{"compound": "Pd-Ir-Ag compound Pd5IrAg2", "space_group": "P2/m, No. 10", "method": "GGA-PBEsol", "lowest optical phonon at the zone centre (negative if imaginary) [cm⁻¹]": 65.84}
{"compound": "In4N2PAs", "space_group": "I-4, No. 82", "system": "biaxial ε∥ = +1.5%, (001) plane", "method": "PET-OMAD-S (machine-learned potential)", "lowest optical phonon at the zone centre (negative if imaginary) [cm⁻¹]": 71.44}